First-principles data

transition-state theory on CCSD(T)//PBE0-D3(BJ) run on gas-phase reaction OsCp2 + H2O → OsCp(OH) + CpH (remark: not checked against measurements; the saddle lies below the separated products; the barrier from the reactants' complex may be much higher) finished: log10 of the pseudo-first-order rate constant in s⁻¹ at 100 Pa of co-reactant and 200 °C = -21.5, log10 of the pseudo-first-order rate constant in s⁻¹ at 100 Pa of co-reactant and 300 °C = -17.1, log10 of the pseudo-first-order rate constant in s⁻¹ at 100 Pa of co-reactant and 400 °C = -14.0
transition-state theory on ωB97M-V//PBE0-D3(BJ) run on the gas-phase reaction SiMe2Cl2 + HF → SiMe2FCl + HCl (remark: not checked against measurements; the barrier from the reactants' complex may be much higher) finished: log10 of the pseudo-first-order rate constant in s⁻¹ at 100 Pa of co-reactant and 200 °C = -9.1, log10 of the pseudo-first-order rate constant in s⁻¹ at 100 Pa of co-reactant and 300 °C = -7.0, log10 of the pseudo-first-order rate constant in s⁻¹ at 100 Pa of co-reactant and 400 °C = -5.6
transition-state theory on PBE0-D3(BJ) run on gas-phase reaction As(NMe2)3 + NH3 → As(NH2)(NMe2)2 + HNMe2 (remark: not checked against measurements; the barrier from the reactants' complex may be much higher) finished: log10 of the pseudo-first-order rate constant in s⁻¹ at 100 Pa of co-reactant and 200 °C = -11.7, log10 of the pseudo-first-order rate constant in s⁻¹ at 100 Pa of co-reactant and 300 °C = -9.3, log10 of the pseudo-first-order rate constant in s⁻¹ at 100 Pa of co-reactant and 400 °C = -7.5
transition-state theory on r2SCAN-D4//PBE0-D3(BJ) run on gas-phase reaction Si(NEt2)4 + H2O → Si(NEt2)3(OH) + HNEt2 (remark: not checked against measurements; the barrier from the reactants' complex may be much higher) finished: log10 of the pseudo-first-order rate constant in s⁻¹ at 100 Pa of co-reactant and 200 °C = -10.3, log10 of the pseudo-first-order rate constant in s⁻¹ at 100 Pa of co-reactant and 300 °C = -8.2, log10 of the pseudo-first-order rate constant in s⁻¹ at 100 Pa of co-reactant and 400 °C = -6.7
transition-state theory on r2SCAN-D4//PBE0-D3(BJ) run on the gas-phase reaction Te(OiPr)2 + NH3 → Te(NH2)(OiPr) + iPrOH (remark: not checked against measurements; the barrier from the reactants' complex may be much higher) finished: log10 of the pseudo-first-order rate constant in s⁻¹ at 100 Pa of co-reactant and 200 °C = -5.3, log10 of the pseudo-first-order rate constant in s⁻¹ at 100 Pa of co-reactant and 300 °C = -4.0, log10 of the pseudo-first-order rate constant in s⁻¹ at 100 Pa of co-reactant and 400 °C = -3.1
transition-state theory on PBE0-D3(BJ) run on gas-phase reaction HfCp2Me2 + HF → HfCp2MeF + CH4 (remark: not checked against measurements; the reactants first form a complex; the barrier from the reactants' complex may be much higher) finished: log10 of the pseudo-first-order rate constant in s⁻¹ at 100 Pa of co-reactant and 200 °C = 2.2, log10 of the pseudo-first-order rate constant in s⁻¹ at 100 Pa of co-reactant and 300 °C = 2.2, log10 of the pseudo-first-order rate constant in s⁻¹ at 100 Pa of co-reactant and 400 °C = 2.2
transition-state theory on ωB97M-V//PBE0-D3(BJ) run on the gas-phase reaction SiH2(NEt2)2 + HF → SiHF(NEt2)2 + H2 (remark: not checked against measurements; the barrier from the reactants' complex may be much higher) finished: log10 of the pseudo-first-order rate constant in s⁻¹ at 100 Pa of co-reactant and 200 °C = -8.9, log10 of the pseudo-first-order rate constant in s⁻¹ at 100 Pa of co-reactant and 300 °C = -7.0, log10 of the pseudo-first-order rate constant in s⁻¹ at 100 Pa of co-reactant and 400 °C = -5.7
transition-state theory on ωB97M(2)//PBE0-D3(BJ) run on gas-phase reaction Mo(NtBu)2(StBu)2 + SiH4 → Mo(NtBu)2H(StBu) + SiH3(StBu) (remark: not checked against measurements) finished: log10 of the pseudo-first-order rate constant in s⁻¹ at 100 Pa of co-reactant and 200 °C = -8.4, log10 of the pseudo-first-order rate constant in s⁻¹ at 100 Pa of co-reactant and 300 °C = -6.6, log10 of the pseudo-first-order rate constant in s⁻¹ at 100 Pa of co-reactant and 400 °C = -5.2
transition-state theory on ωB97M-V//PBE0-D3(BJ) run on gas-phase reaction Al(OiPr)3 + H2O → Al(OH)(OiPr)2 + iPrOH (remark: not checked against measurements; the saddle lies below the separated products; the reactants first form a complex; the barrier from the reactants' complex may be much higher; at the collision or kT/h limit) finished: log10 of the pseudo-first-order rate constant in s⁻¹ at 100 Pa of co-reactant and 400 °C = 6.9
transition-state theory on ωB97M-V//PBE0-D3(BJ) run on gas-phase reaction SbH3 + H2O → SbH2(OH) + H2 (remark: not checked against measurements; the barrier from the reactants' complex may be much higher) finished: log10 of the pseudo-first-order rate constant in s⁻¹ at 100 Pa of co-reactant and 200 °C = -15.8, log10 of the pseudo-first-order rate constant in s⁻¹ at 100 Pa of co-reactant and 300 °C = -12.4, log10 of the pseudo-first-order rate constant in s⁻¹ at 100 Pa of co-reactant and 400 °C = -10.0
transition-state theory on ωB97M(2)//PBE0-D3(BJ) run on gas-phase reaction Pt(MeCp)Me3 + H2 → PtHMe3 + MeCpH (remark: not checked against measurements; the saddle lies below the separated products; a species has a lower, rearranged form; oxidative addition wasn't searched) finished: log10 of the pseudo-first-order rate constant in s⁻¹ at 100 Pa of co-reactant and 200 °C = -15.6, log10 of the pseudo-first-order rate constant in s⁻¹ at 100 Pa of co-reactant and 300 °C = -12.2, log10 of the pseudo-first-order rate constant in s⁻¹ at 100 Pa of co-reactant and 400 °C = -9.8
transition-state theory on CCSD(T)//PBE0-D3(BJ) run on gas-phase reaction SiH3(NiPr2) + NH3 → SiH3(NH2) + HNiPr2 (remark: not checked against measurements; the barrier from the reactants' complex may be much higher) finished: log10 of the pseudo-first-order rate constant in s⁻¹ at 100 Pa of co-reactant and 200 °C = -12.1, log10 of the pseudo-first-order rate constant in s⁻¹ at 100 Pa of co-reactant and 300 °C = -9.7, log10 of the pseudo-first-order rate constant in s⁻¹ at 100 Pa of co-reactant and 400 °C = -8.0
transition-state theory on ωB97M-V//PBE0-D3(BJ) run on gas-phase reaction VO(OiPr)3 + HF → VOF(OiPr)2 + iPrOH (remark: not checked against measurements; the barrier from the reactants' complex may be much higher) finished: log10 of the pseudo-first-order rate constant in s⁻¹ at 100 Pa of co-reactant and 200 °C = 1.2, log10 of the pseudo-first-order rate constant in s⁻¹ at 100 Pa of co-reactant and 300 °C = 1.5, log10 of the pseudo-first-order rate constant in s⁻¹ at 100 Pa of co-reactant and 400 °C = 1.7
transition-state theory on CCSD(T)//PBE0-D3(BJ) run on the gas-phase reaction WH6 + NH3 → WH5(NH2) + H2 (remark: not checked against measurements; the reactants first form a complex; the barrier from the reactants' complex may be much higher) finished: log10 of the pseudo-first-order rate constant in s⁻¹ at 100 Pa of co-reactant and 200 °C = 3.0, log10 of the pseudo-first-order rate constant in s⁻¹ at 100 Pa of co-reactant and 300 °C = 3.1, log10 of the pseudo-first-order rate constant in s⁻¹ at 100 Pa of co-reactant and 400 °C = 3.1
transition-state theory on PBE0-D3(BJ) run on gas-phase reaction Sc(OMe)3 + H2O → Sc(OH)(OMe)2 + MeOH (remark: not checked against measurements; the saddle lies below the separated products; the reactants first form a complex; the barrier from the reactants' complex may be much higher; at the collision or kT/h limit) finished: log10 of the pseudo-first-order rate constant in s⁻¹ at 100 Pa of co-reactant and 400 °C = 6.9
transition-state theory on CCSD(T)//PBE0-D3(BJ) run on gas-phase reaction RhCp(CO)2 + H2 → RhH(CO)2 + CpH (remark: not checked against measurements; the saddle lies below the separated products; oxidative addition wasn't searched) finished: log10 of the pseudo-first-order rate constant in s⁻¹ at 100 Pa of co-reactant and 200 °C = -13.7, log10 of the pseudo-first-order rate constant in s⁻¹ at 100 Pa of co-reactant and 300 °C = -10.6, log10 of the pseudo-first-order rate constant in s⁻¹ at 100 Pa of co-reactant and 400 °C = -8.4